Calculations on CdV2O10P2 (space group P2_1/c, no. 14) with r2SCAN+U yield a calculated bandgap energy of 1.91 eV. With HSE06, we obtain for K2Tc3S6 (space group C2/c) a calculated bandgap energy of 1.77 eV. Calculations on BiSn2La (space group P4/mmm, no. 123) with HSE06 yield a calculated bandgap energy of 0.00 eV. Calculations on La3Pt8Au (space group R3m) with r2SCAN yield a calculated bandgap energy of 0.00 eV. With HSE06, we obtain for NH4AgMoSe4 (space group P1) a calculated bandgap energy of 1.40 eV. With GW (G0W0 from r2SCAN), we obtain for Sc2WO6 (space group P42/mnm) a calculated bandgap energy of 4.20 eV. Calculations on K2SrThSe4 (space group P2/m) with HSE06 yield a calculated bandgap energy of 2.75 eV. Calculations on h-FeTmO3 with r2SCAN+U (remark: 4f levels left out) yield a calculated bandgap energy of 1.98 eV. Calculations on NpLiCsSe3 (space group Cmcm, no. 63) with HSE06 yield a calculated bandgap energy of 1.98 eV. When As2Se2S (amorphous) is measured, the optical gap is 1.62 eV (298 K, photon energy where absorption coefficient is about 8 cm-1, optical transmission). Calculations on As2Se2S (space group C2/m, no. 12) with GW (G0W0 from r2SCAN) yield a calculated bandgap energy of 1.24 eV. With r2SCAN, we obtain for InCa7N4 (space group Pbam, no. 55) a calculated bandgap energy of 0.00 eV. Calculations on Cr3Mg2O8 (space group P6_3mc, no. 186) with HSE06 yield a calculated bandgap energy of 2.06 eV. Experiment gives CePd2Al (Pnma) a band gap of 0 eV (YPd2Si type, a metal, no gap). Calculations on CePd2Al (space group Pnma) with r2SCAN yield a calculated bandgap energy of 0.00 eV. Calculations on NbSm3O4S3 (space group Pna2_1, no. 33) with HSE06 (remark: 4f levels left out) yield a calculated bandgap energy of 3.51 eV. With HSE06, we obtain for Sr2ScInSe5 (space group Cmc21) a calculated bandgap energy of 2.29 eV. Calculations on LaGeN2 (space group C2/c, no. 15) with HSE06 yield a calculated bandgap energy of 2.15 eV.